* La2Zr3Zn2 in R3m: r²SCAN width of hyperbolic range 0.00 eV, mean interband ε2 from 800 to 2500 nm 49
* tetragonal LaMg₄Sn₂ in P4₂/mnm, No. 136: r²SCAN width of hyperbolic range 0.00 eV, mean interband ε2 from 800 to 2500 nm 33
* hexagonal Au₆La₂Si₃ in P6̄2m, No. 189: r²SCAN width of hyperbolic range 0.00 eV, mean interband ε2 from 800 to 2500 nm 40
* RbLi2Au2Sb2 in R-3m: r2SCAN+rVV10 width of hyperbolic range 0.38 eV, mean interband ε2 from 800 to 2500 nm 9.2
* orthorhombic Pt₅Sc₆Zn in Immm, No. 71: r²SCAN width of hyperbolic range 0.00 eV, mean interband ε2 from 800 to 2500 nm 34
* hexagonal Ga₃LaNi₂ in P6/mmm, No. 191: r²SCAN width of hyperbolic range 0.00 eV, mean interband ε2 from 800 to 2500 nm 17
* orthorhombic Au₄GaIn₂ in Cmcm, No. 63: r²SCAN width of hyperbolic range 0.00 eV, mean interband ε2 from 800 to 2500 nm 57
* La2RuAuN in P4/mmm: r²SCAN width of hyperbolic range 0.00 eV, mean interband ε2 from 800 to 2500 nm 26
* tetragonal Cu₃Ga₄ScY₂ in P4̄m2, No. 115: r²SCAN width of hyperbolic range 0.00 eV, mean interband ε2 from 800 to 2500 nm 36
* monoclinic Ca₂Mg₄Zn₃ in C2/m, No. 12: r²SCAN width of hyperbolic range 0.00 eV, mean interband ε2 from 800 to 2500 nm 52
* hexagonal AlAuZr in P6₃mc, No. 186: r²SCAN width of hyperbolic range 0.00 eV, mean interband ε2 from 800 to 2500 nm 22
* Sr2Pd4GaSn3 in P-4m2: r²SCAN width of hyperbolic range 0.00 eV, mean interband ε2 from 800 to 2500 nm 36
* orthorhombic Al₄AuNiY₂ in Amm2, No. 38: r²SCAN width of hyperbolic range 0.14 eV, mean interband ε2 from 800 to 2500 nm 21
* Ni2Ge in Pmmn: r²SCAN width of hyperbolic range 0.00 eV, mean interband ε2 from 800 to 2500 nm 34
* Mg5PdAg6 in Immm: r²SCAN width of hyperbolic range 0.00 eV, mean interband ε2 from 800 to 2500 nm 33
* monoclinic Ag₂Ga₂Sn in C2/m, No. 12: r²SCAN width of hyperbolic range 0.00 eV, mean interband ε2 from 800 to 2500 nm 40